According to harmonic transition-state theory on optB88-vdW//rev-vdW-DF2, the reaction H2* → 2 H* on Mo(321) precovered with 6.3 I per nm² (1.11 nm² cell) (remark: the same calculation in rev-vdW-DF2 missed its lab check on clean surfaces' barriers; an adsorbed state may be short-lived; getting through the layer probably has a higher barrier; the saddle is mainly another motion than the bond's breaking) has a log10(k_1/s⁻¹), forward step, T = 200 °C of 8.0, a log10(k_1/s⁻¹), forward step, T = 300 °C of 8.2 and a log10(k_1/s⁻¹), forward step, T = 400 °C of 8.3.
According to harmonic transition-state theory on r2SCAN+rVV10//rev-vdW-DF2, the reaction Ru(C6H6)(tmm)* → Ru(CH2C(CH)CH2)(C6H6)* + H* on Ru(0001) precovered with 10.1 H per nm² (1.59 nm² cell, tmm: trimethylenemethane) (remark: the same calculation in rev-vdW-DF2 missed its lab check on clean surfaces' barriers; the search may have missed a lower arrangement of the layer; may be too fast, as any rise to the separated fragments isn't counted) has a log10(k_1/s⁻¹), forward step, T = 200 °C of 6.8, a log10(k_1/s⁻¹), forward step, T = 300 °C of 7.8 and a log10(k_1/s⁻¹), forward step, T = 400 °C of 8.6.